Computed values

transition-state theory on r2SCAN+rVV10 gives the reaction O-H* + Si2Cl6 → O-SiCl3* + SiHCl3 on amorphous SiO₂ with 4.1 OH/nm² (10 Pa gas pressure, 1.45 nm² cell) (remark: this method missed its lab check on sticking probabilities; a lower path may exist; one patch of a glass that a learned potential made; the slab has a lower form; with estimated vibrations) a log10 of the prefactor of the reaction from the adsorbed state in s⁻¹ (250 °C) of 11.4 and a log10 of the rate constant of the reaction from the adsorbed state in s⁻¹ (250 °C) of -4.8.
transition-state theory on r2SCAN+rVV10 gives the reaction Hf(NMe2)4 → Hf(NMe2)3* + NMe2* (Hf(NMe2)4 = tetrakis(dimethylamido)hafnium) at a full inhibitor layer of butanal (bound by butanal → C4H7O* + ½ H2; 3.8 per nm²) on bare Ru(0001) surface (10 Pa gas pressure, 1.57 nm² cell) (remark: not checked against measurements; the inhibitors move aside, over an unknown barrier; with estimated vibrations) a log10 of the prefactor of the reaction from the adsorbed state in s⁻¹ (250 °C) of 8.6 and a log10 of the rate constant of the reaction from the adsorbed state in s⁻¹ (250 °C) of -13.0.
transition-state theory on r2SCAN+rVV10 gives the reaction Mo(NtBu)2(NMe2)2 → Mo(NtBu)2(NMe2)* + NMe2* (Mo(NtBu)2(NMe2)2 = bis(tert-butylimido)bis(dimethylamido)molybdenum) at a full inhibitor layer of butylphosphonic acid (bound by BuPO3H2 → PC4H10O3* + ½ H2; 5.4 per nm²) on bare W(110) surface (10 Pa gas pressure, 1.48 nm² cell) (remark: not checked against measurements; a surface atom is drawn up, over an unknown barrier; from a constrained structure, not a true saddle; its electronic state is in doubt; with estimated vibrations) a log10 of the prefactor of the reaction from the adsorbed state in s⁻¹ (250 °C) of 9.3 and a log10 of the rate constant of the reaction from the adsorbed state in s⁻¹ (250 °C) of -100.9.
transition-state theory on r2SCAN+rVV10 gives the reaction Mo(CO)6 → Mo(CO)5* + CO at a full inhibitor layer of ethanol (bound by EtOH + OH* → C2H5O* + H2O; 5.4 per nm²), less one molecule per cell, on amorphous Al2O3 with 7.2 OH per nm² (1.11 nm² cell, gas at 10 Pa) (remark: not checked against measurements; an unconfirmed saddle; one patch of a glass that a learned potential made; the slab has a lower form; with estimated vibrations) a log10 of the prefactor of the reaction from the adsorbed state in s⁻¹ (250 °C) of 13.1 and a log10 of the rate constant of the reaction from the adsorbed state in s⁻¹ (250 °C) of -18.6.